Relaxed structures from a DFT study of these cases, among others:
- the reaction OH(surface) + HF(g) → F(surface) + H2O(g) on hydroxylated anatase TiO2(001), with 4.7 terminal OH per nm², after replacing 0.8 OH per nm² by F
- the reaction OH(surface) + 1/2 F2(g) → F(surface) + 1/2 O2(g) + 1/2 H2(g) on hydroxylated anatase TiO2(001), with 4.7 terminal OH per nm², after replacing 0.8 OH per nm² by F
- the reaction OH(surface) + HF(g) → F(surface) + H2O(g) on hydroxylated anatase TiO2(001), with 4.7 terminal OH per nm², after replacing 1.6 OH per nm² by F
- the reaction OH(surface) + 1/2 F2(g) → F(surface) + 1/2 O2(g) + 1/2 H2(g) on hydroxylated anatase TiO2(001), with 4.7 terminal OH per nm², after replacing 1.6 OH per nm² by F
- the reaction OH(surface) + HF(g) → F(surface) + H2O(g) on hydroxylated anatase TiO2(001), with 4.7 terminal OH per nm², after replacing 3.1 OH per nm² by F
- the reaction OH(surface) + 1/2 F2(g) → F(surface) + 1/2 O2(g) + 1/2 H2(g) on hydroxylated anatase TiO2(001), with 4.7 terminal OH per nm², after replacing 3.1 OH per nm² by F
- the removal of one surface atom as TiF4(g) on hydroxylated anatase TiO2(001), with 4.7 terminal OH per nm², after replacing 3.1 OH per nm² by F
- the reaction OH(surface) + HF(g) → F(surface) + H2O(g) on hydroxylated anatase TiO2(001), with 4.7 terminal OH per nm², after replacing 4.7 OH per nm² by F

They can include metastable forms and reference structures, such as a clean host or a free molecule. Learned potentials proposed many of the starting structures, and made any amorphous part.

The surface at one coverage (FH11O77Ti36), relaxed in r2SCAN+rVV10 with the first 63 atoms held:
125
Lattice="11.3252 0 0 0 11.3252 0 0 0 31" pbc="T T F"
H 8.209 0.358 2
H 1.219 0.565 2.51
H 5.074 3.08 2.616
O 7.602 0.597 2.709
H 11.316 2.146 2.725
O 0.296 0.587 2.818
O 3.492 0.589 2.821
H 3.692 1.567 2.768
H 7.426 2.144 2.76
O 11.254 3.138 2.787
O 4.137 3.077 2.883
O 7.269 3.125 2.881
O 0.017 5.879 3.621
O 3.733 5.895 3.627
O 7.56 5.909 3.598
O 11.28 9.149 3.622
O 3.805 9.166 3.598
O 7.571 9.197 3.658
Ti 11.31 4.165 4.206
Ti 3.755 10.856 4.22
Ti 7.536 10.867 4.233
Ti 3.772 4.221 4.28
Ti 7.527 4.213 4.252
Ti 11.322 10.812 4.269
Ti -0.001 7.499 4.414
Ti 3.772 7.538 4.405
Ti 7.549 7.511 4.417
O 5.666 11.151 4.643
O 1.909 3.917 4.657
O 9.411 4.004 4.693
O 9.453 11.131 4.65
O 5.644 4.198 4.778
O 5.663 7.532 4.775
O 9.434 7.519 4.785
O 1.884 7.566 4.781
O 1.871 10.9 4.752
O 3.765 3.738 6.233
O 7.541 3.722 6.218
O 11.323 3.737 6.187
O 7.551 11.246 6.197
O 11.315 11.25 6.237
O 3.781 11.277 6.204
O 3.774 7.502 6.328
O 7.546 7.479 6.333
O 11.324 7.494 6.337
Ti 1.874 3.714 6.639
Ti 9.431 3.734 6.633
Ti 5.655 11.305 6.639
Ti 9.438 11.298 6.65
Ti 5.659 3.75 6.663
Ti 1.887 7.501 6.727
Ti 5.658 7.518 6.728
Ti 9.437 7.509 6.728
Ti 1.89 11.271 6.658
O 1.876 1.839 7.058
O 5.665 1.846 7.059
O 9.434 1.844 7.06
O 1.883 5.615 7.093
O 5.657 5.631 7.125
O 9.435 5.617 7.103
O 1.894 9.389 7.119
O 5.66 9.404 7.093
O 9.427 9.398 7.096
O 1.885 11.29 8.647
O 5.658 11.287 8.607
O 9.434 11.299 8.639
O 1.883 3.723 8.67
O 5.647 3.731 8.693
O 9.44 3.732 8.683
O 1.881 7.499 8.696
O 5.664 7.517 8.697
O 9.427 7.519 8.67
Ti 1.879 9.404 9.039
Ti 5.663 9.412 9.029
Ti 9.432 9.422 9.029
Ti 1.883 1.838 9.112
Ti 5.656 1.831 9.083
Ti 9.443 1.868 9.107
Ti 1.871 5.583 9.105
Ti 5.669 5.593 9.125
Ti 9.43 5.614 9.101
O 3.773 9.435 9.425
O 7.546 9.425 9.428
O 11.319 9.427 9.426
O 3.773 1.848 9.525
O 7.55 1.834 9.511
O 0.003 5.632 9.526
O 11.318 1.835 9.557
O 7.538 5.616 9.554
O 3.765 5.664 9.563
O 5.667 1.421 10.976
O 9.446 5.997 11.004
O 1.885 9.393 10.983
O 5.658 9.404 10.98
O 9.434 9.36 10.979
O 1.905 1.592 11.051
O 9.408 1.675 11.084
O 1.867 5.723 11.114
O 5.653 5.75 11.119
Ti 3.772 9.398 11.335
Ti 11.318 9.408 11.349
Ti 7.548 9.382 11.352
Ti 0.005 1.42 11.546
Ti 3.785 1.375 11.499
Ti 7.546 1.374 11.471
Ti 3.772 6.027 11.506
Ti 7.563 6.054 11.537
Ti 11.32 6.074 11.502
O 0.038 7.747 12.12
O 3.764 7.7 12.065
O 7.511 7.75 12.146
O 3.757 11.01 12.143
O 7.581 11.031 12.126
O 11.303 11.033 12.135
O 4.013 2.433 12.909
O 7.199 2.518 12.873
O 7.83 5.008 12.945
O 10.977 4.988 12.944
O 0.059 2.446 12.96
H 11.316 3.436 13.046
H 7.634 4.029 12.997
F 3.733 5 12.99
H 3.817 3.374 13.08
H 6.273 2.503 13.171
H 10.05 5.01 13.243

The surface at one coverage (F2H10O76Ti36), relaxed in r2SCAN+rVV10 with the first 63 atoms held:
124
Lattice="11.3252 0 0 0 11.3252 0 0 0 31" pbc="T T F"
H 8.209 0.358 2
H 1.219 0.565 2.51
H 5.074 3.08 2.616
O 7.602 0.597 2.709
H 11.316 2.146 2.725
O 0.296 0.587 2.818
O 3.492 0.589 2.821
H 3.692 1.567 2.768
H 7.426 2.144 2.76
O 11.254 3.138 2.787
O 4.137 3.077 2.883
O 7.269 3.125 2.881
O 0.017 5.879 3.621
O 3.733 5.895 3.627
O 7.56 5.909 3.598
O 11.28 9.149 3.622
O 3.805 9.166 3.598
O 7.571 9.197 3.658
Ti 11.31 4.165 4.206
Ti 3.755 10.856 4.22
Ti 7.536 10.867 4.233
Ti 3.772 4.221 4.28
Ti 7.527 4.213 4.252
Ti 11.322 10.812 4.269
Ti -0.001 7.499 4.414
Ti 3.772 7.538 4.405
Ti 7.549 7.511 4.417
O 5.666 11.151 4.643
O 1.909 3.917 4.657
O 9.411 4.004 4.693
O 9.453 11.131 4.65
O 5.644 4.198 4.778
O 5.663 7.532 4.775
O 9.434 7.519 4.785
O 1.884 7.566 4.781
O 1.871 10.9 4.752
O 3.765 3.738 6.233
O 7.541 3.722 6.218
O 11.323 3.737 6.187
O 7.551 11.246 6.197
O 11.315 11.25 6.237
O 3.781 11.277 6.204
O 3.774 7.502 6.328
O 7.546 7.479 6.333
O 11.324 7.494 6.337
Ti 1.874 3.714 6.639
Ti 9.431 3.734 6.633
Ti 5.655 11.305 6.639
Ti 9.438 11.298 6.65
Ti 5.659 3.75 6.663
Ti 1.887 7.501 6.727
Ti 5.658 7.518 6.728
Ti 9.437 7.509 6.728
Ti 1.89 11.271 6.658
O 1.876 1.839 7.058
O 5.665 1.846 7.059
O 9.434 1.844 7.06
O 1.883 5.615 7.093
O 5.657 5.631 7.125
O 9.435 5.617 7.103
O 1.894 9.389 7.119
O 5.66 9.404 7.093
O 9.427 9.398 7.096
O 1.812 3.721 8.647
O 5.662 11.303 8.629
O 9.433 11.279 8.625
O 5.737 3.729 8.668
O 9.427 3.731 8.685
O 1.951 7.495 8.706
O 5.589 7.518 8.708
O 9.441 7.511 8.688
O 1.877 11.293 8.651
Ti 9.438 9.408 9.045
Ti 9.43 1.847 9.071
Ti 1.812 1.852 9.057
Ti 5.73 1.853 9.066
Ti 1.88 5.601 9.109
Ti 5.655 5.611 9.107
Ti 9.45 5.602 9.119
Ti 1.944 9.406 9.069
Ti 5.595 9.421 9.058
O 0.015 9.375 9.44
O 7.528 9.407 9.433
O 7.565 1.784 9.495
O 11.301 1.774 9.472
O 3.763 1.865 9.45
O 3.78 5.451 9.509
O 0.002 5.654 9.549
O 7.542 5.699 9.535
O 3.771 9.501 9.48
O 9.442 1.635 11.016
O 1.825 1.839 11.039
O 5.69 1.809 11.024
O 9.431 9.419 10.99
O 1.914 9.471 11.024
O 5.629 9.49 11.013
O 1.929 5.706 11.068
O 5.648 5.662 11.093
O 9.421 5.782 11.082
Ti 3.774 1.851 11.312
Ti 0.018 9.395 11.336
Ti 7.523 9.429 11.319
Ti 11.314 1.434 11.488
Ti 7.563 1.453 11.52
Ti 3.773 5.272 11.494
Ti 0.02 6.023 11.549
Ti 7.544 6.041 11.484
Ti 3.769 9.797 11.537
O 3.766 3.581 11.992
O 7.497 7.72 12.025
O 3.752 0.186 12.059
O 0.032 7.745 12.087
O 0 11.09 12.072
O 7.542 11.083 12.091
O 7.682 2.43 12.994
O 11.108 2.47 13.001
O 0.028 5.035 12.991
F 7.555 5.023 12.973
F 3.786 6.239 13.019
O 3.781 8.848 13.017
H 7.602 3.392 13.14
H 0.006 4.044 13.083
H 3.775 7.891 13.205
H 10.27 2.348 13.472

The surface at one coverage (F4H8O74Ti36), relaxed in r2SCAN+rVV10 with the first 63 atoms held:
122
Lattice="11.3252 0 0 0 11.3252 0 0 0 31" pbc="T T F"
H 8.209 0.358 2
H 1.219 0.565 2.51
H 5.074 3.08 2.616
O 7.602 0.597 2.709
H 11.316 2.146 2.725
O 0.296 0.587 2.818
O 3.492 0.589 2.821
H 3.692 1.567 2.768
H 7.426 2.144 2.76
O 11.254 3.138 2.787
O 4.137 3.077 2.883
O 7.269 3.125 2.881
O 0.017 5.879 3.621
O 3.733 5.895 3.627
O 7.56 5.909 3.598
O 11.28 9.149 3.622
O 3.805 9.166 3.598
O 7.571 9.197 3.658
Ti 11.31 4.165 4.206
Ti 3.755 10.856 4.22
Ti 7.536 10.867 4.233
Ti 3.772 4.221 4.28
Ti 7.527 4.213 4.252
Ti 11.322 10.812 4.269
Ti -0.001 7.499 4.414
Ti 3.772 7.538 4.405
Ti 7.549 7.511 4.417
O 5.666 11.151 4.643
O 1.909 3.917 4.657
O 9.411 4.004 4.693
O 9.453 11.131 4.65
O 5.644 4.198 4.778
O 5.663 7.532 4.775
O 9.434 7.519 4.785
O 1.884 7.566 4.781
O 1.871 10.9 4.752
O 3.765 3.738 6.233
O 7.541 3.722 6.218
O 11.323 3.737 6.187
O 7.551 11.246 6.197
O 11.315 11.25 6.237
O 3.781 11.277 6.204
O 3.774 7.502 6.328
O 7.546 7.479 6.333
O 11.324 7.494 6.337
Ti 1.874 3.714 6.639
Ti 9.431 3.734 6.633
Ti 5.655 11.305 6.639
Ti 9.438 11.298 6.65
Ti 5.659 3.75 6.663
Ti 1.887 7.501 6.727
Ti 5.658 7.518 6.728
Ti 9.437 7.509 6.728
Ti 1.89 11.271 6.658
O 1.876 1.839 7.058
O 5.665 1.846 7.059
O 9.434 1.844 7.06
O 1.883 5.615 7.093
O 5.657 5.631 7.125
O 9.435 5.617 7.103
O 1.894 9.389 7.119
O 5.66 9.404 7.093
O 9.427 9.398 7.096
O 1.875 3.722 8.627
O 1.89 11.294 8.65
O 5.634 11.29 8.626
O 9.453 11.287 8.629
O 5.734 3.737 8.67
O 9.36 3.734 8.657
O 1.887 7.489 8.731
O 5.586 7.521 8.71
O 9.501 7.509 8.706
Ti 1.885 1.841 9.027
Ti 5.72 1.849 9.042
Ti 9.37 1.851 9.041
Ti 1.875 5.592 9.111
Ti 5.662 5.621 9.111
Ti 9.431 5.605 9.107
Ti 1.889 9.397 9.105
Ti 5.584 9.42 9.082
Ti 9.504 9.41 9.073
O 3.789 1.859 9.417
O 11.302 1.863 9.418
O 7.549 9.403 9.448
O 7.546 1.736 9.451
O 3.775 5.515 9.541
O 11.315 5.534 9.538
O 7.543 5.753 9.523
O 0.02 9.466 9.501
O 3.746 9.457 9.525
O 5.69 1.805 10.989
O 9.404 1.811 10.99
O 1.883 1.877 10.968
O 5.637 9.503 11.027
O 9.472 9.482 11.029
O 1.885 5.445 11.081
O 5.669 5.596 11.102
O 9.412 5.568 11.09
O 1.872 9.558 11.072
Ti 3.795 1.84 11.309
Ti 11.298 1.853 11.305
Ti 7.546 9.437 11.313
Ti 7.548 1.485 11.518
Ti 3.78 5.215 11.499
Ti 11.305 5.223 11.522
Ti 7.546 5.998 11.5
Ti 0.01 9.809 11.516
Ti 3.76 9.805 11.551
O 11.32 0.179 12.05
O 3.825 3.541 12.044
O 7.546 7.692 11.967
O 3.766 0.199 12.077
O 11.272 3.53 12.054
O 7.559 11.11 12.059
O 7.546 2.45 12.986
F 7.539 5.056 13.037
F 0.027 6.229 12.953
F 3.729 6.242 12.971
O 3.769 8.849 13.021
F 11.316 8.828 12.964
H 7.547 3.402 13.196
H 3.718 7.896 13.215

The surface at one coverage (F6H6O72Ti36), relaxed in r2SCAN+rVV10 with the first 63 atoms held:
120
Lattice="11.3252 0 0 0 11.3252 0 0 0 31" pbc="T T F"
H 8.209 0.358 2
H 1.219 0.565 2.51
H 5.074 3.08 2.616
O 7.602 0.597 2.709
H 11.316 2.146 2.725
O 0.296 0.587 2.818
O 3.492 0.589 2.821
H 3.692 1.567 2.768
H 7.426 2.144 2.76
O 11.254 3.138 2.787
O 4.137 3.077 2.883
O 7.269 3.125 2.881
O 0.017 5.879 3.621
O 3.733 5.895 3.627
O 7.56 5.909 3.598
O 11.28 9.149 3.622
O 3.805 9.166 3.598
O 7.571 9.197 3.658
Ti 11.31 4.165 4.206
Ti 3.755 10.856 4.22
Ti 7.536 10.867 4.233
Ti 3.772 4.221 4.28
Ti 7.527 4.213 4.252
Ti 11.322 10.812 4.269
Ti -0.001 7.499 4.414
Ti 3.772 7.538 4.405
Ti 7.549 7.511 4.417
O 5.666 11.151 4.643
O 1.909 3.917 4.657
O 9.411 4.004 4.693
O 9.453 11.131 4.65
O 5.644 4.198 4.778
O 5.663 7.532 4.775
O 9.434 7.519 4.785
O 1.884 7.566 4.781
O 1.871 10.9 4.752
O 3.765 3.738 6.233
O 7.541 3.722 6.218
O 11.323 3.737 6.187
O 7.551 11.246 6.197
O 11.315 11.25 6.237
O 3.781 11.277 6.204
O 3.774 7.502 6.328
O 7.546 7.479 6.333
O 11.324 7.494 6.337
Ti 1.874 3.714 6.639
Ti 9.431 3.734 6.633
Ti 5.655 11.305 6.639
Ti 9.438 11.298 6.65
Ti 5.659 3.75 6.663
Ti 1.887 7.501 6.727
Ti 5.658 7.518 6.728
Ti 9.437 7.509 6.728
Ti 1.89 11.271 6.658
O 1.876 1.839 7.058
O 5.665 1.846 7.059
O 9.434 1.844 7.06
O 1.883 5.615 7.093
O 5.657 5.631 7.125
O 9.435 5.617 7.103
O 1.894 9.389 7.119
O 5.66 9.404 7.093
O 9.427 9.398 7.096
O 1.881 3.722 8.626
O 5.649 11.294 8.624
O 9.511 11.285 8.648
O 5.734 3.725 8.67
O 9.348 3.732 8.657
O 1.955 7.491 8.71
O 5.585 7.529 8.71
O 9.432 7.509 8.688
O 1.813 11.293 8.667
Ti 1.814 1.847 9.058
Ti 5.725 1.845 9.058
Ti 9.431 1.851 9.066
Ti 1.953 5.593 9.077
Ti 5.658 5.615 9.095
Ti 9.354 5.603 9.079
Ti 1.882 9.404 9.094
Ti 5.587 9.424 9.078
Ti 9.508 9.409 9.075
O 3.77 1.849 9.437
O 7.569 1.727 9.474
O 11.294 1.955 9.473
O 3.796 5.5 9.502
O 11.316 5.596 9.455
O 7.517 5.722 9.5
O 0.023 9.3 9.494
O 7.549 9.424 9.454
O 3.744 9.514 9.503
O 5.695 1.778 11.008
O 9.431 1.85 11.046
O 1.844 1.914 11.007
O 1.918 5.527 11.032
O 9.387 5.66 11.04
O 9.478 9.362 11.035
O 5.623 9.496 11.032
O 5.658 5.615 11.089
O 1.88 9.41 11.087
Ti 3.77 1.847 11.302
Ti 11.315 5.604 11.313
Ti 7.551 9.417 11.313
Ti 7.569 1.481 11.491
Ti 11.296 2.212 11.49
Ti 3.793 5.238 11.521
Ti 7.52 6.001 11.526
Ti 0.02 9.021 11.523
Ti 3.747 9.782 11.52
O 3.719 0.154 12.021
O 3.82 3.54 12.021
O 11.272 3.899 12.02
O 0.039 7.317 11.993
O 7.502 7.707 11.996
O 7.596 11.12 12.024
F 0.026 1.209 12.923
F 7.51 2.487 12.922
F 7.579 5.091 13.019
F 3.716 6.203 12.978
F 3.822 8.812 12.974
F 11.283 9.931 13.016
